Ba2Cu2Al (space group Immm)
functional: r2SCAN meta-GGA
mean Bader basin volume (Ba): 30.9 Å³
mean Bader basin volume (Cu): 28.0 Å³
mean Bader basin volume (Al): 23.6 Å³

V4Ru5In (space group P4/mmm)
functional: r2SCAN meta-GGA
mean Bader basin volume (V): 9.2 Å³
mean Bader basin volume (Ru): 17.5 Å³
mean Bader basin volume (In): 16.2 Å³

PtI3 (space group C2/c)
functional: r2SCAN+rVV10
mean Bader basin volume (Pt): 19.8 Å³
mean Bader basin volume (I): 37.6 Å³

Cs3Ag2PdCl9 (space group P-3m1)
functional: r2SCAN+rVV10
mean Bader basin volume (Cs): 34.3 Å³
mean Bader basin volume (Ag): 16.6 Å³
mean Bader basin volume (Pd): 13.9 Å³
mean Bader basin volume (Cl): 26.9 Å³

Sr3CaMn3TiO12 (space group Pma2)
functional: r2SCAN+U
mean Bader basin volume (Sr): 14.6 Å³
mean Bader basin volume (Ca): 11.6 Å³
mean Bader basin volume (Mn): 6.5 Å³
mean Bader basin volume (Ti): 6.5 Å³
mean Bader basin volume (O): 11.6 Å³

Tl3Mn2VF9 (space group P-3m1)
functional: r2SCAN+U
mean Bader basin volume (Tl): 25.5 Å³
mean Bader basin volume (Mn): 9.6 Å³
mean Bader basin volume (V): 10.1 Å³
mean Bader basin volume (F): 13.4 Å³

Sr(H2PO4)2 (space group P1)
functional: r2SCAN+rVV10
mean Bader basin volume (Sr): 16.6 Å³
mean Bader basin volume (H): 1.4 Å³
mean Bader basin volume (P): 2.8 Å³
mean Bader basin volume (O): 16.2 Å³

Ni2CuAuZn4 (space group R-3m)
functional: r2SCAN meta-GGA
mean Bader basin volume (Ni): 12.6 Å³
mean Bader basin volume (Cu): 12.4 Å³
mean Bader basin volume (Au): 18.9 Å³
mean Bader basin volume (Zn): 11.5 Å³